Calculated properties

* wurtzite GaN (P63mc), F on N's site next to a vacancy of Ga, charge -1, Cs symmetry: r2SCAN mean distance from F to 3 Ga neighbours (for the defect's F, 72-site cell, one k-point) 2.079 Å, net spin moment 0 μB